Compound & Symmetry & Functional & Bulk modulus B$_0$ [GPa] \\
\hline
Ta3Nb3AsP5 & Cm & PET-OMat-S (machine-learned potential) & 191 \\
ScGaO$_3$ & R3c, no. 161 & DFT-PBEsol & 188 \\
Ti$_4$Ni$_3$PtSi$_4$ & P$\bar{4}$3m, no. 215 & DFT-PBE & 158 \\
Li$_4$Sn$_3$GeN$_4$O$_4$ & P1, no. 1 & MACE-MPA-0 (machine-learned potential) & 66 \\